YAlF6 in Fm-3m; DFT (r2SCAN) (remark: without LO-TO splitting); top zone-centre optical mode: 660 cm-1
chalcopyrite AgAlS2 in I-42d; DFT (LDA); theoretical minimum direct energy gap: 1.752 eV [observed: band gap 3.13 eV (chalcopyrite)]
Cu4NbMg in F-43m; r2SCAN-L; mean atomic volume: 14 Å^3/atom
Mn4TiSc in F-43m; DFT-PBEsol; average DOS within approximately ±0.2 eV of the Fermi level: 1.259 states/eV per atom; spin polarization around the Fermi energy: 32.25 %; maximum site-projected spin moment: 0.428 Bohr magnetons